DFT results

r2SCAN gives ZrCo4Sn (space group F-43m) a D_calc of 8.860 g/cm3, a mean nearest-neighbour (NN) spacing of 2.575 Å, a cell length a of 6.939 Å and a mean Co-site bond distance (CN = 6) of 2.453 Å. PBEsol predicts that Sr3MgO (space group Pm-3m) has a D_calc of 3.487 g/cm3, a mean nearest-neighbour (NN) spacing of 2.840 Å, a cell length a of 5.246 Å and a mean Sr-site bond distance (CN = 2) of 2.623 Å. r2SCAN gives LaZnIn2 (space group P4/mmm) a D_calc of 7.124 g/cm3, a mean nearest-neighbour (NN) spacing of 3.278 Å, a cell length a of 4.636 Å, a length of lattice vector c of 4.705 Å and a mean La-site bond distance (CN = 12) of 3.295 Å. r2SCAN+D3(BJ) gives InSnTe3 (space group P-31m) a D_calc of 5.929 g/cm3, a mean nearest-neighbour (NN) spacing of 2.804 Å, a cell length a of 7.330 Å, a length of lattice vector c of 7.420 Å and a mean Te-site bond distance (CN = 3) of 2.935 Å. r2SCAN gives KHCl2 (space group C2/c) a D_calc of 1.725 g/cm3, a mean nearest-neighbour (NN) spacing of 1.883 Å, a cell length a of 10.21 Å, a lattice parameter b of 5.244 Å, a length of lattice vector c of 8.934 Å and a conventional unit-cell parameter β of 116.6 deg. r2SCAN gives Cd4Bi2O (space group I4/mmm) a D_calc of 8.788 g/cm3, a mean nearest-neighbour (NN) spacing of 2.503 Å, a cell length a of 4.782 Å, a length of lattice vector c of 14.60 Å and a Cd-site bond distance averaged over the first neighbor shell of 2.365 Å. r2SCAN predicts that Sr2AgGa (space group Amm2) has a D_calc of 4.630 g/cm3, a mean nearest-neighbour (NN) spacing of 2.978 Å, a cell length a of 4.707 Å, a lattice parameter b of 4.703 Å, a length of lattice vector c of 11.43 Å and a mean Ga-site bond distance (CN = 2) of 2.681 Å. r2SCAN gives V2Mo (space group I4/mmm) a D_calc of 7.851 g/cm3, a mean nearest-neighbour (NN) spacing of 2.623 Å, a cell length a of 3.035 Å, a length of lattice vector c of 9.086 Å and a mean V-site bond distance (CN = 14) of 2.801 Å. r2SCAN predicts that LaPt2Si2 (space group I4/mmm) has a D_calc of 10.59 g/cm3, a mean nearest-neighbour (NN) spacing of 2.639 Å, a cell length a of 4.293 Å, a length of lattice vector c of 9.958 Å and a mean Pt-site bond distance (CN = 4) of 2.485 Å. r2SCAN+rVV10 gives SnCdSe2 (space group P6_3mc) a D_calc of 5.298 g/cm3, a mean nearest-neighbour (NN) spacing of 2.656 Å, a cell length a of 4.165 Å, a length of lattice vector c of 16.23 Å and a mean Cd-site bond distance (CN = 3) of 2.554 Å. PBEsol gives Y2Ag2Te (space group P-6m2) a D_calc of 6.778 g/cm3, a mean nearest-neighbour (NN) spacing of 2.935 Å, a cell length a of 4.491 Å, a length of lattice vector c of 7.309 Å and a mean Ag-site bond distance (CN = 3) of 2.593 Å. r2SCAN predicts that Cs2CaCl4 (space group I4/mmm) has a D_calc of 2.966 g/cm3, a mean nearest-neighbour (NN) spacing of 2.918 Å, a cell length a of 5.379 Å, a length of lattice vector c of 17.32 Å and an average nearest-neighbor distance for chlorine atoms of 2.708 Å.